Calculated properties

Calculations on the Ga3 N1 P2(010) surface (space group Imm2, #44) (5.5 Å slab) with HSE06 hybrid DFT yield a calculated bandgap energy of 1.36 eV.
With DFT-LDA, we obtain for B6 Ca1 Cr2 (space group Immm, #71) a density of states within about 0.4 eV of the Fermi energy of 0.438 states/eV per atom.
Calculations on a neutral missing N atom (V$_\text{N}$) (site 2 of 3) in Al5 N6 Sc1 (space group P$\bar{4}$m2, #115) (48-atom host supercell, chemical potentials taken from the elemental phases) with HSE06 hybrid DFT (remark: doubtful: it includes the strain energy of another functional's geometry) yield an E$_{f}$ of 5.82 eV.
With r2SCAN meta-GGA, we obtain for a Zn-for-Co substitution (Zn$_\text{Co}$) (next to 2 Co and 10 Cu) in Co2 Cu5 Pt1 (space group Cmmm, #65) (substitution level 1/8) (remark: doubtful) a net spin magnetic moment per cell of 13.94 μ_B.
Calculations on PdAuIn2 (space group P4/mmm) with r2SCAN meta-GGA yield an E$_{form}$ of -0.33 eV/atom.
Calculations on the (100) surface of CdAs2 (space group P41212) (8.4 Å film) with DFT (PBEsol) yield a work function of 4.46 eV.
With MACE-MPA-0 (machine-learned potential), we obtain for Ge2 Pt3 Si1 Ti3 (space group Imm2, #44) a modulus of rigidity (Hill average) of 57.11 GPa, an E$_{VRH}$ of 153.7 GPa, a Poisson's ratio ν$_{H}$ in the Hill approximation of 0.346, a v$_{L}$ (polycrystal) of 5.074 km s⁻¹, a polycrystalline shear wave velocity of 2.463 km s⁻¹ and a Debye characteristic temperature from elastic data of 316.3 K.
With r2SCAN+SOC, we obtain for the Ge2 La1 Ru2(100) surface (space group I4/mmm, #139) (6.4 Å slab) a work function of 4.08 eV.
Calculations on W2Ni3IrCo2 (space group Pm) with DFT (PBEsol) yield a volume of 11.9 Å³/atom.
Calculations on the (100) surface of InAl4P5 (space group I-4) (17.5 Å film) with rMS-RPBEl (remark: doubtful: it includes the strain energy of another functional's geometry) yield a surface energy per unit area of 1.50 J m⁻².
Calculations on the Ga1 Ti1 Zn1(11$\bar{2}$0) surface (space group P$\bar{6}$m2, #187) (16.7 Å slab) with r2SCAN meta-GGA yield a work function of 4.66 eV.
With MVS, we obtain for Ba1 Hf1 S3 (space group Cmcm, #63) (remark: doubtful) a hole effective mass m$_{h}$* harmonically averaged over directions of 0.558 m₀.